Simulation summary

Crystal  Space group  Case  Functional  Result
V₃Au₂  I4/mmm, tetragonal  -  HSE06  near-Fermi-level density of states (DOS, window half-width ≈ 0.2 eV) 0.522 states/eV per atom
La₄N₃  Pm3̄m, cubic  -  PBEsol  near-Fermi-level density of states (DOS, window half-width ≈ 0.2 eV) 0.374 states/eV per atom; G_Hill 60.15 GPa; VRH-averaged elastic modulus E 152.2 GPa; single-crystal elastic constant C11 206.5 GPa; single-crystal elastic constant C12 58.84 GPa; single-crystal elastic constant C44 52.43 GPa
Nb₂P₃  P6̄m2, hexagonal  -  HSE06  near-Fermi-level density of states (DOS, window half-width ≈ 0.2 eV) 0.523 states/eV per atom
Sr2RuGa  R3m  at 1.5 GPa  HSE06  near-Fermi-level density of states (DOS, window half-width ≈ 0.2 eV) 0.655 states/eV per atom; average Fermi velocity 4.592 10⁵ m/s
CaIrGe₂  R3̄m, rhombohedral  with the lattice vectors of SrIrGe₂  HSE12s  near-Fermi-level density of states (DOS, window half-width ≈ 0.2 eV) 0.524 states/eV per atom; average Fermi velocity 4.709 10⁵ m/s
HfSn₂  I4/mmm, tetragonal  -  LDA  near-Fermi-level density of states (DOS, window half-width ≈ 0.2 eV) 0.909 states/eV per atom; average Fermi velocity 4.920 10⁵ m/s
Ba2PtAu  Amm2  -  r²SCAN+SOC  near-Fermi-level density of states (DOS, window half-width ≈ 0.2 eV) 0.569 states/eV per atom; average Fermi velocity 4.910 10⁵ m/s
LaPt3Al2  P6/mmm  -  optB88-vdW  near-Fermi-level density of states (DOS, window half-width ≈ 0.2 eV) 0.358 states/eV per atom
NiRhF₆  R3̄, rhombohedral  with the lattice vectors of ZnRhF₆  PBEsol  near-Fermi-level density of states (DOS, window half-width ≈ 0.2 eV) 0.723 states/eV per atom; DOS spin polarization near EF -73.20 %; maximum site-projected spin moment 1.739 μ_B
Zr₃TaC₂N₂  R3̄m, rhombohedral  +3% biaxial strain parallel to (0001)  rev-vdW-DF2  near-Fermi-level density of states (DOS, window half-width ≈ 0.2 eV) 0.312 states/eV per atom; elastic strain energy 32.78 meV/atom; direction-averaged in-plane stress σip (positive for tension) 14.18 GPa
SnGe5C2  R3m  +0.75% biaxial strain in the (0001) plane  GFN1-xTB (tight binding)  near-Fermi-level density of states (DOS, window half-width ≈ 0.2 eV) 0.143 states/eV per atom; elastic strain energy 1.011 meV/atom; direction-averaged in-plane stress σip (positive for tension) 0.914 GPa
ScAg₂Zn  Fm3̄m, cubic  -  r²SCAN+D3(BJ)-ATM+SOC  near-Fermi-level density of states (DOS, window half-width ≈ 0.2 eV) 0.564 states/eV per atom; average Fermi velocity 5.435 10⁵ m/s